{"formula": "Al(CH3)2Br adsorbed on Mo(111)", "xc": "optB88-vdW//rev-vdW-DF2", "remark": "the same calculation in rev-vdW-DF2 missed its lab check", "ΔE_ads (negative for stable adsorption) [eV]": -3.23, "formation energy relative to Al(s), HBr(g), CH4(g) and H2(g) [eV]": -3.29}